Calculated properties

With PBEsol on HSE06 geometries, we obtain for W_i in monoclinic HfO2 (charge -3, spin 1/2, about C1 symmetry, nucleus: W with 4 O at 2.09 to 2.23 Å and 6 Hf at 2.57 to 2.75 Å, part of the defect and with the most spin) (remark: transition-metal guests' couplings missed their lab check; this charge is never the stable one; the orbital term is left out, and may be large; the isotropic part lacks core polarization) an axial hyperfine parameter b for ¹⁸³W (with A∥ = a + 2b) of 23.7 MHz.